Simulation summary

| Compound | Space group | Case | Theory | Remark | Result |
|---|---|---|---|---|---|
| Ti5ZrC6 | #123 | - | PET-MAD-S 1.6 (machine-learned potential) | - | mean atomic volume 11 Å^3/atom |
| GaYO3 | #167 | - | HISS | - | theoretical bandgap 7.3 eV |
| GaInTe2 | #8 | - | GAM | doubtful: it relaxed to a cell whose proportions differ from the given one's by over 8% | mean atomic volume 39 Å^3/atom |
| In3Y6PN2 | #12 | - | PET-OMat-S (machine-learned potential) | - | wavenumber of the lowest-lying optical phonon at the Brillouin zone centre (negative if imaginary) 53.26 1/cm |
| TaTe4 (tantalum tetratelluride) | #124 | +1.6% uniaxial strain along [001] | r2SCAN meta-GGA | without LO-TO splitting | highest Γ-point phonon frequency 176 1/cm |
| Sn5Ge3 | #1 | - | HISS+SOC | - | mean atomic volume 27 Å^3/atom |
| Ga3B4P7 | #119 | -2% biaxial strain in the (100) plane | HISS | - | theoretical lowest direct band-gap energy E_dir 1.033 eV; energy difference ΔE with respect to the unstrained lattice 12.81 meV per atom; average in-plane stress (tensile positive) -7.100 GPa |
| Au2Pd3Mg | #164 | on the lattice of MgPd3Cu2 | r2SCAN meta-GGA | without LO-TO splitting | highest Γ-point phonon frequency 311 1/cm |
| HgLiNaSiSe4 | #82 | - | r2SCAN meta-GGA | - | E_form -0.8 eV/atom |
| Sc3Cu2Zn3 | P-62m | on the lattice of Sc3Pd2Zn3 | HSE06 hybrid DFT | - | theoretical bandgap 0.0 eV |
| BaAgSi3 | I4mm | - | r2SCAN meta-GGA | - | room-temperature resistivity 22 micro-ohm cm |
| Hf2C | #227 | - | SCAN | - | electronic density of states near the Fermi level (within about 0.4 eV) 0.358 states/eV per atom |